Computed values

Compound, Space group, System, Functional, Remark, Substitutional energy [eV]
Ni8In2Bi, P4/mmm, "substitutional Pt on the Ni site (site 2 of 3), 1 in 32", MACE-MPA-0 (machine-learned potential), -, -0.5
Ti12ZnGa3, P4/mmm, "In substituting for Ga (site 2 of 2), 1 in 6", r2SCAN meta-GGA, -, 0.8
Hg5ZnS3Se3, P3m1, "substitutional P on the S site (site 3 of 3), 1 in 9", vdW-DF, doubtful: it includes the strain energy of another functional's geometry, 1.7
TiMo2Al8, Cm, "Cr substituting for Mo (next to 12 Al), 1 in 10", r2SCAN meta-GGA, -, 1.2